Simulation summary

hexagonal Al4B4N4SbAs3 (space group P-6m2) was studied in PBE+D3(BJ) (remark: doubtful: the cell and its end members may not have kept one structure), where its enthalpy of mixing ΔH_mix from the P-6m2 end members AlBNAs and AlBNSb equals 0.403 meV per atom. Within PET-MAD-S 1.6+D3(BJ) (machine-learned potential), orthorhombic Al2B2N2SbAs (space group Pmm2) is found to have an enthalpy of mixing ΔH_mix from the P-6m2 end members AlBNAs and AlBNSb of -2.354 meV per atom.